Simulation summary

Crystal; Symmetry; System; Functional; Remark; Result; experiment
Cr23C6; Fm-3m, #225; -; r²SCAN+rVV10; -; N(E) within ~0.4 eV of EF 0.775 states/eV per atom; -
CSi7; C2/m; (100) surface, 3.7 Å film; hybrid DFT (HSE06); -; N(E) within ~0.2 eV of EF 0.208 states/eV per atom; -
Co3Rh3MoTa; P-6m2, #187; neutral Rh-on-Co antisite defect (RhCo), supercell of 24 atoms; DFT (PBEsol); -; "N(E) within ~0.4 eV of EF 0.829 states/eV per atom; spin polarisation of the electronic states near the Fermi level -0.52 %; largest local spin magnetic moment μ_spin 0.277 μB"; -
Ga3AlP2Sb2; C2; Se substituting for P, 1 in 8; DFT (r2SCAN); doubtful; substitution energy E_sub 0.67 eV; -
AlNiRuMg; F-43m, #216; (110) surface, 4.2 Å thick; hybrid DFT (HSE06); -; calculated VBM–CBM gap 0.00 eV; -
titanium trisulphide; -; neutral S-on-Ti antisite defect (STi) in a sheet, supercell of 32 atoms; WC; doubtful; ionization potential (IP) 5.08 eV; -
SnAg5Au6; -; (010)-cut slab, film thickness ca. 9 Å, Miller–Bravais indices {11-20} in the hexagonal parent, Cu substitution at the outermost Ag positions; HSE12; -; calculated VBM–CBM gap 0.00 eV; -
AuSrAs; P-6m2, #187; neutral missing Au atom (VAu) (site 2 of 2), supercell of 36 atoms; DFT (PBEsol); -; "average outward movement of the atoms coordinating the defect site -0.079 Å; largest host-atom relaxation distance 0.097 Å"; -
CuAg2Mg; I4/mmm, #139; (100) surface, 8.0 Å thick; DFT (r2SCAN); -; N(E) within ~0.2 eV of EF 0.326 states/eV per atom; -
ZrSnSiGeO8; I-4m2; -; SevenNet-0 (machine-learned potential); -; bulk elastic modulus 187 GPa; -
Cu3Ag2Pd4; C2/m, #12; neutral missing Ag atom (VAg), pure-element reservoirs, 36-atom supercell; DFT (r2SCAN); -; E_f 1.39 eV; -
thallous chloride; Fm-3m, #225; (001) surface, 15.8 Å thick; hybrid DFT (HSE06); -; surface energy γ 0.07 J/m²; -
Sr3TiFe2O9; P-3m1; neutral Sr vacancy (site 2 of 2), 45-atom cell; optB88-vdW; -; "N(E) within ~0.4 eV of EF 0.254 states/eV per atom; spin polarisation of the electronic states near the Fermi level -16.49 %; total spin magnetic moment of the cell 20.52 μB; largest local spin magnetic moment μ_spin 3.303 μB"; -
gallium(II) oxide; Immm, #71; (010) surface, 9.9 Å thick; r²SCAN+D3(BJ); -; electron affinity χ 2.90 eV; -
D022 VPt3; I4/mmm; As substituting for Pt (site 2 of 2), 1 in 24; hybrid DFT (HSE06); -; substitution energy E_sub -0.41 eV; -
CoTi6Se2; P-62m, #189; (10-10) surface, 5.9 Å thick; hybrid DFT (HSE06); doubtful: it includes the strain energy of another functional's geometry; surface energy γ 1.56 J/m²; -
GaCuBr4; I-4, #82; Sn incorporated on the Ga sublattice (SnGa), with 20% tin; hybrid DFT (HSE06); -; "cell parameter a 6.137 Å; lattice parameter c 10.72 Å; average nearest-neighbor distance at the 4-coordinate dopant site 2.655 Å"; -
W2C; P-31m; (11-20) surface, 10.4 Å film; HSEsol; -; calculated VBM–CBM gap 0.00 eV; bulk W2C (orthorhombic, Pbcn): band gap 0 eV (metallic, no gap)
Ni2SmB2C; I4/mmm, #139; (100) surface, 5.4 Å thick; DFT (PBEsol); -; "nearest-neighbor distance averaged over all atoms 1.830 Å; slab thickness between the outermost nuclei 3.798 Å; shortest nearest-neighbor distance 1.452 Å"; -
ytterbium vanadate; I41/amd, #141; (110) surface, 9.9 Å thick; DFT (PBEsol); -; work function 7.21 eV; -
PtMnGe; P-6m2, #187; (11-20) surface, 8.5 Å thick; DFT (PBEsol); -; surface energy γ 1.52 J/m²; -
Rb2LiRhH6; P-3m1; -; r²SCAN+D3(BJ); -; electron effective mass 1.11 m_e; -
M'-ytterbium orthotantalate; -; (010) surface, 16.0 Å thick; DFT (r2SCAN); 4f levels left out; calculated smallest valence-to-conduction band gap at the same k-point 4.729 eV; -
MgC2; P42/mnm; Ti substituting for Mg, 1 in 16; mBEEF; doubtful: it includes the strain energy of another functional's geometry; substitution energy E_sub 0.10 eV; -
Cd2Si2SbAs3; C2, #5; -; GLLB-SC; -; electron effective mass 0.07 m_e; -
Ga5AlP4As2; Cm; -; SCAN+rVV10; doubtful: it includes the strain energy of another functional's geometry; formation energy -0.45 eV atom⁻¹; -
CrLaSe3; Pnma, #62; -; DFT (PBEsol); -; magnetic moment 0.60 Bohr magnetons per atom; -
Sr2SbAsO6; C2/m, #12; -; DFT (PBEsol); -; formation energy -2.10 eV atom⁻¹; -
MgCd4S2Te3; R3m; (11-20) surface, 6.6 Å film; DFT (r2SCAN); -; ionization potential (IP) 5.77 eV; -
B4PAs2Sb; Pmm2, #25; neutral P self-interstitial (P_{i}), supercell of 64 atoms; MGGAC; -; "total spin magnetic moment of the cell 0.978 μB; largest local spin magnetic moment μ_spin 0.115 μB"; -
Cu7Ni5; C2/m, #12; Ag incorporated on the Ni sublattice (AgNi) (next to 10 Cu and 2 Ni), 1 out of 15; DFT (r2SCAN); -; substitution energy E_sub 0.46 eV; -
ZnHf2C; R-3m, #166; -; DFT (LDA); -; "N(E) within ~0.2 eV of EF 0.424 states/eV per atom; Fermi velocity averaged over the Fermi surface 4.213 10⁵ m/s"; -